Formula, Space group, Method, Result
RbKBr2, P4/mmm, r2SCAN+rVV10, hole effective mass in the ab plane 2.7 m_e; effective mass of holes in the c direction 3.6 m_e
Na5CaBr7, Cmcm, r2SCAN+rVV10, "effective mass of holes in the c direction 1.7 m_e; hole eff. mass (b direction) 3.0 m_e; m*_h,a 3.6 m_e"
AcTiTaO6, C2, r2SCAN, m*_h (3° off [10−1]) 2.5 m_e; m* of holes at 22° from the normal to (001) 4.0 m_e; hole eff. mass (b direction) 4.5 m_e
Ca2MnAs2, Cmc21, r2SCAN, "hole eff. mass (b direction) 0.81 m_e; effective mass of holes in the c direction 3.2 m_e; m*_h,a 3.8 m_e"
Rb3Ca2Br2Cl5, I4/mmm, r2SCAN+rVV10, hole effective mass in the ab plane 5.1 m_e; effective mass of holes in the c direction 21 m_e
SrCaTe2, P4/mmm, r2SCAN+rVV10, hole effective mass in the ab plane 0.62 m_e; effective mass of holes in the c direction 0.63 m_e
BaFe2OS2, Pmmn, r2SCAN, "effective mass of holes in the c direction 5.6 m_e; m*_h,a 13 m_e; hole eff. mass (b direction) 25 m_e"
ZnCrTeO6, P-31c, r2SCAN, hole effective mass in the ab plane 3.7 m_e; effective mass of holes in the c direction 4.3 m_e
Mg4SnN4, P-1, r2SCAN, m*_h (3° off [110]) 0.48 m_e; m*_h (14° off [10−1]) 3.4 m_e; m*_h (30° off [1−10]) 3.6 m_e
NaPdZr2F11, C2/m, r2SCAN, effective mass of holes in the c direction 33 m_e; hole eff. mass (b direction) 41 m_e
Na3MnF7, Cm, r2SCAN+U, hole effective mass at 18 degrees from the direction perpendicular to the bc plane 12 m_e
Fr3KF4, Cmmm, r2SCAN, "m*_h,a 1.5 m_e; effective mass of holes in the c direction 1.6 m_e; hole eff. mass (b direction) 9.8 m_e"
Lu11Y5O24, C2, r2SCAN, hole effective mass m_h* at 13° from [100] 3.8 m_e; m* of holes at 13° from the normal to (001) 4.2 m_e; hole eff. mass (b direction) 5.0 m_e
CdRhNpO6, P-31c, r2SCAN, hole effective mass in the ab plane 1.6 m_e; effective mass of holes in the c direction 2.1 m_e
NaAtO3, Pnma, r2SCAN, "hole eff. mass (b direction) 2.7 m_e; m*_h,a 7.7 m_e; effective mass of holes in the c direction 8.8 m_e"
KSrP, Pnma, r2SCAN+rVV10, "hole eff. mass (b direction) 4.7 m_e; m*_h,a 6.1 m_e; effective mass of holes in the c direction 7.6 m_e"
Zr2Pt2SnGe, Pm, r2SCAN, hole eff. mass (b direction) 0.67 m_e; hole effective mass at 13 degrees from the direction perpendicular to the bc plane 0.77 m_e; hole eff. mass (13° from c) 0.88 m_e
C9H9NO2S, P-1, r2SCAN+rVV10, hole effective mass m_h* at 2° from [100] 1.6 m_e; hole eff. mass (6° from c) 34 m_e
V2O3F3, P1, r2SCAN+U, hole eff. mass (b direction) 34 m_e
K2NaRuF6, P21/c, r2SCAN, m* of holes at 3° from the normal to (001) 13 m_e; hole effective mass perpendicular to that direction 28 m_e
Ba3NiOs2O9, P-3m1, r2SCAN+U, hole effective mass in the ab plane 2.2 m_e; effective mass of holes in the c direction 44 m_e
Rb2TlGaBr4, P2/m, r2SCAN+rVV10, hole eff. mass (b direction) 4.0 m_e; m*_h (7° off [10−1]) 4.9 m_e; m*_h (7° off [101]) 6.7 m_e
Nd10S19, P42/n, r2SCAN, hole effective mass in the ab plane 1.3 m_e
Cs2Cu2SeS, Amm2, r2SCAN+rVV10, "m*_h,a 0.24 m_e; hole eff. mass (b direction) 5.0 m_e"